{"compound": "NbNiC", "space_group": "P4/nmm", "system": "double counting: fixed, bands: pbesol, kelvin: 600", "method": "PBEsol+DMFT at 600 K with a fixed double counting, paramagnetic", "charge gap of the paramagnetic DMFT solution [eV]": 0.0, "DFT+DMFT mass enhancement factor": 1.38, "linear specific-heat coefficient γ (DMFT, per f.u.) [mJ/(mol K²)]": 6.4, "largest long-time local moment (z component, paramagnetic DMFT) [Bohr magnetons]": 0.14, "largest DMFT instantaneous on-site magnetic moment (z component) [Bohr magnetons]": 1.66}